When Sc2Au2Cd3 (R-3m, no. 166) ((0001) biaxial strain, ε_∥ = -3.6%, ε_⊥ = 0) is calculated with r²SCAN, the density of states within about 0.2 eV of the Fermi level is 0.374 states/eV per atom, the energy relative to the unstrained cell is 42.52 meV/atom and the mean in-plane stress, positive in tension is -9.787 GPa.
When CuSi (Immm) is calculated with PBEsol, the density of states within about 0.2 eV of the Fermi level is 0.258 states/eV per atom, the mean Fermi velocity is 8.453 10⁵ m/s, the shear modulus (Hill average) is 54.16 GPa, the Young's modulus (Hill average) is 142.6 GPa, the Poisson's ratio (Hill average) is 0.317 and the longitudinal speed of sound in a polycrystal is 6.026 km/s.
When D022 ZrAl3 is calculated with GW (G0W0@PBEsol), the density of states within about 0.2 eV of the Fermi level is 0.314 states/eV per atom and the mean Fermi velocity is 6.643 10⁵ m/s.
When Ru2CuAl6 (C2/m, no. 12) (-1.2% [100] uniaxial strain) is calculated with AM05, the density of states within about 0.2 eV of the Fermi level is 0.207 states/eV per atom.
When Ti3Pb (Cmcm) is calculated with BEEF-vdW, the density of states within about 0.2 eV of the Fermi level is 1.071 states/eV per atom.
We ran r²SCAN on Sn2Si5C (P3m1, no. 156) and found that its density of states within about 0.2 eV of the Fermi level is 0.232 states/eV per atom.
When Sn3Ge5 (R3m, no. 160) is calculated with rSCAN, the density of states within about 0.2 eV of the Fermi level is 0.090 states/eV per atom.
When Fe5In (P4/mmm, no. 123) is calculated with PBEsol (remark: doubtful), the density of states within about 0.2 eV of the Fermi level is 1.138 states/eV per atom, the magnetocrystalline anisotropy (positive for an easy axis) is -0.047 meV/atom and the magnetocrystalline anisotropy per volume (positive for an easy axis) is -0.604 MJ/m³.
We ran HSE03 on TaS2 (R-3m, no. 166) (-2% [11-20] uniaxial strain) and found that its density of states within about 0.2 eV of the Fermi level is 0.425 states/eV per atom and its mean Fermi velocity is 6.101 10⁵ m/s.
When CaCoAgSi2 (I-4m2) (on the lattice of CaCoCuSi2) is calculated with r²SCAN, the density of states within about 0.2 eV of the Fermi level is 0.350 states/eV per atom, the spin polarisation near the Fermi level is 1.46 %, the shear modulus (Hill average) is 75.80 GPa, the Young's modulus (Hill average) is 195.1 GPa, the elastic constant C11 is 230.8 GPa and the elastic constant C12 is 85.17 GPa.
When Ti3CoPt2Si3 (P3m1, no. 156) (under biaxial strain of -2% in the (0001) plane) is calculated with r²SCAN, the density of states within about 0.2 eV of the Fermi level is 0.479 states/eV per atom, the energy relative to the unstrained cell is 9.043 meV/atom and the mean in-plane stress, positive in tension is -4.424 GPa.
We ran r2SCAN+rVV10 on TiCoPtAl (F-43m, no. 216) (under uniaxial strain of +2.4% in the [001] direction, other dimensions fixed) and found that its density of states within about 0.2 eV of the Fermi level is 0.209 states/eV per atom, its mean Fermi velocity is 2.881 10⁵ m/s, its spin polarisation near the Fermi level is 80.66 %, its largest spin moment on one atom is 1.702 μB, its energy relative to the unstrained cell is 5.978 meV/atom and its uniaxial stress, positive in tension is 5.893 GPa.
When Sr2CoGe (R3m, no. 160) (-1% [0001] uniaxial strain) is calculated with SG4, the density of states within about 0.2 eV of the Fermi level is 1.041 states/eV per atom, the energy relative to the unstrained cell is 0.427 meV/atom and the uniaxial stress, positive in tension is -0.373 GPa.
When CrPt4NiP (P4/mmm, no. 123) is calculated with AM05, the density of states within about 0.2 eV of the Fermi level is 0.889 states/eV per atom, the spin polarisation near the Fermi level is 85.38 % and the largest spin moment on one atom is 2.678 μB.
When K2TaAlO6 (Fm-3m, no. 225) is calculated with PBEsol, the density of states within about 0.2 eV of the Fermi level is 0.601 states/eV per atom.
When Y3PdCd2 (P4/mmm, no. 123) is calculated with WC, the density of states within about 0.2 eV of the Fermi level is 0.794 states/eV per atom.